Computed values

ScICl4 [C2/c] by HSE06 -> calculated E_gap 2.9 eV